First-principles data

| formula | system | functional | remark | result |
|---|---|---|---|---|
| F on O's site in amorphous In-Zn oxide (In:Zn = 1:5) | at an O site originally bonded to Zn at 1.95 Å, Zn at 1.96 Å, Zn at 1.96 Å, Zn at 2.01 Å, Fermi level at the conduction band minimum, against ½F2 and ½O2 | DFT-HSE06 | a learned potential made the glass; not checked against measurements; one site in one model | formation energy of the defect in the +1 charge state -0.83 eV |
| cyclic surface species [C(CH(CH3)2)CH2CH2CH(CH3)CH2CH2] on Ru(10-11) | - | optB88-vdW//rev-vdW-DF2 | the same calculation in rev-vdW-DF2 missed its lab check | energy of formation from CH4(g) and H2(g) 5.75 eV |
| Ni(CH3CH(CH2)NCHCHNCH(CH3)CH3)(iPr-dad) adsorbed on Ni-terminated δ-Ni2Si(100) (axes b < a < c) | iPr-dad: 1,4-diisopropyl-1,4-diazabutadiene | rev-vdW-DF2 | this method missed its lab check | formation energy taking Ni(s), CH4(g), NH3(g) and H2(g) as the reference states 12.91 eV |
| oxygen interstitial in low-density a-InGaZnO4 with a density of 4.75 g cm⁻³ | site of a peroxide dumbbell at defect charge 0, one O lying 1.92 Å from Zn and 2.20 Å from In, its partner 2.14 and 2.31 Å from two In atoms, Fermi level at EC, half of one O2 molecule as reference | DFT-r2SCAN | a learned potential made the glass; not checked against measurements, and a related check on crystals missed; one site in one model; includes a lasting rearrangement of the glass | formation energy of the defect in the 0 charge state 0.57 eV |
| SiBrI2 adsorbate on (021)-oriented C49 TiSi2 terminated by its Si plane (lattice constants a < c < b) | - | RPBE//rev-vdW-DF2 | the same calculation in rev-vdW-DF2 missed its lab check; the surface itself rearranges; an adsorbate has partly split; some starts fell apart, so it may be short-lived | ΔEf [HBr(g)/SiH4(g)/HI(g)/H2(g) reference] -1.77 eV |
| a-In-Zn-O (In:Zn = 1:3) containing an O_i defect | at a site where it rests at charge 0 as a peroxide ion, with O bonded to Zn at 1.94 Å, In at 2.17 Å, and O bonded to Zn at 1.98 Å, In at 2.24 Å, In at 2.63 Å, Fermi level at the conduction band minimum, against ½O2 | HSE06 (relaxed in HSE06) | a learned potential made the glass; not checked against measurements, and a related check on crystals missed; one site in one model | formation energy of the defect in the 0 charge state 0.93 eV; formation energy of the defect in the -1 charge state 0.73 eV |
| BHN(C(CH3)(NCH3))(CH3) on Ni(111) | - | optB88-vdW//rev-vdW-DF2 | the same calculation in rev-vdW-DF2 missed its lab check | ΔEf [BH3(g)/NH3(g)/CH4(g)/H2(g) reference] 1.15 eV |
| SiClN(CH3)2 on Si-terminated NiSi2(111) | - | rev-vdW-DF2 | this method missed its lab check | formation energy referenced to gas-phase CH4, NH3, SiH4, HCl and H2 -0.27 eV |
| atomic oxygen adsorbed on molybdenum (110) with fluorine preadsorbed at 10.7 atoms/nm² | lateral cell area: 1.12 nm² | rev-vdW-DF2 | this method missed its lab check on clean surfaces; the layer has a lower arrangement that the search missed | energy of formation from H2O(g) and H2(g) -1.58 eV; coverage-induced change in adsorption energy from the clean surface (positive if weaker) 0.24 eV |
| SiBrCl2 adsorbed on the (110) facet of tetragonal-phase MoSi2 terminated by molybdenum and silicon | - | optB88-vdW//rev-vdW-DF2 | the same calculation in rev-vdW-DF2 missed its lab check | ΔEf [HCl(g)/SiH4(g)/HBr(g)/H2(g) reference] -4.27 eV |
| substitutional fluorine impurity (F_O) in an amorphous oxide of In and Ga in the atomic ratio 3:1 | O site, originally CN = 4 with r(O–Ga) = 1.89, 1.98 Å and r(O–In) = 2.15, 2.45 Å, EC − EF = 0, w.r.t. ½F2 and ½O2 | DD-PBE0 | a learned potential made the glass; not checked against measurements; one site in one model | formation energy of the defect in the +1 charge state -0.72 eV; formation energy of the defect in the -1 charge state 1.84 eV |
| COOH adsorbed on Rh(111) precovered with 9.9 CO per nm² | 1.01 nm² cell | RPBE//rev-vdW-DF2 | the same calculation in rev-vdW-DF2 missed its lab check on clean surfaces | ΔEf (vs. H2O(g), CH4(g), H2(g)) 3.21 eV; coverage-induced change in adsorption energy from the clean surface (positive if weaker) 1.20 eV |